{"formula": "CaGa3Al(100) slab", "sg": "I4mm, no. 107", "case": "13.0 Å film", "xc": "PBEsol", "N(E) within ~0.2 eV of EF [states/eV per atom]": 0.322}
{"formula": "Ta3Mo5(100) slab", "sg": "I4/mmm, no. 139", "case": "6.7 Å film", "xc": "r2SCAN", "WF [eV]": 4.71}